First-principles data

At the DFT-PBEsol level, FePtNi2 (Cmmm, orthorhombic) shows a cell parameter a of 5.119 Å, a b of 7.146 Å, a c of 2.624 Å, a calculated density of 12.74 g/cm³ and an average nearest-neighbour interatomic distance of 2.560 Å. According to DFT-PBE, CdMgSSe (P3m1) (+1.5% uniaxial strain along [1-100]) has a cell parameter a of 4.250 Å, a c of 13.65 Å, a calculated density of 3.896 g/cm³, an average nearest-neighbour interatomic distance of 2.537 Å, a shortest Cd nearest-neighbour distance of 2.572 Å and a longest Cd–X distance (X = first-shell neighbor) of 2.675 Å.